Calculated properties

aluminum nitride (AlN), O substituting for N adjacent to Ti substituting for Al, charge -1, spin 3/2, about C1 symmetry, nucleus: Ti with 3 N at 2.06 to 2.21 Å and 1 O at 2.16 Å, part of the defect and with the most spin
functional: PBEsol on HSE06 geometries
remark: transition-metal guests' couplings missed their lab check; the orbital term is left out, and may be large
axial component of the ⁴⁷Ti hyperfine tensor, (A∥ − a_iso)/2: -1.96 MHz

baddeleyite-type hafnia, Ti substituting for Hf adjacent to Zr substituting for Hf, charge -2, spin 1, about C1 symmetry, nucleus: Ti with 7 O at 2.14 to 2.34 Å, part of the defect and with the most spin
functional: r2SCAN on HSE06 geometries
remark: transition-metal guests' couplings missed their lab check; the orbital term is left out, and may be large; in a test radical the isotropic part was over 25% off the all-electron value
axial component of the ⁴⁷Ti hyperfine tensor, (A∥ − a_iso)/2: -2.83 MHz

rutile titania in P42/mnm, No. 136, Al substituting for Ti adjacent to a H interstitial defect, charge -1, spin 1/2, about C1 symmetry, nucleus: Ti with 6 O at 1.97 to 2.04 Å, with the most spin
functional: DD-PBE0 on HSE06 geometries
remark: hardly checked against measurements for such a metal; the orbital term is left out, and may be large
axial component of the ⁴⁷Ti hyperfine tensor, (A∥ − a_iso)/2: 10.7 MHz

magnesia (MgO), B substituting for Mg adjacent to Ti substituting for Mg, charge -1, spin 1, about Cs symmetry, nucleus: Ti with 6 O at 2.08 to 2.28 Å and 1 B at 2.17 Å, part of the defect and with the most spin
functional: HSE06
remark: transition-metal guests' couplings missed their lab check; the orbital term is left out, and may be large
axial component of the ⁴⁷Ti hyperfine tensor, (A∥ − a_iso)/2: -5.68 MHz

β-Ga2O3 in C2/m, Al on Ga's site next to Ti on Ga's site, charge 0, spin 1/2, on the Ga site with 6 O at a mean 2.00 Å and the Ga site with 6 O at a mean 2.00 Å, about C1 symmetry, nucleus: Ti with 6 O at 1.96 to 2.15 Å, part of the defect and with the most spin
functional: r2SCAN on HSE06 geometries
remark: transition-metal guests' couplings missed their lab check; the orbital term is left out, and may be large; in a test radical the isotropic part was over 25% off the all-electron value
axial component of the ⁴⁷Ti hyperfine tensor, (A∥ − a_iso)/2: 15.7 MHz

4H-silicon carbide, Ti substituting for Si adjacent to a F interstitial defect, 4H polytype, charge 0, spin 1/2, on the quasi-cubic site of Si, about Cs symmetry, nucleus: Ti with 1 F at 1.87 Å, 4 C at 1.99 to 2.20 Å and 3 Si at 2.53 to 2.58 Å, part of the defect and with the most spin
functional: DD-PBE0 on HSE06 geometries
remark: transition-metal guests' couplings missed their lab check; this charge is never the stable one; the orbital term is left out, and may be large
axial component of the ⁴⁷Ti hyperfine tensor, (A∥ − a_iso)/2: 10.1 MHz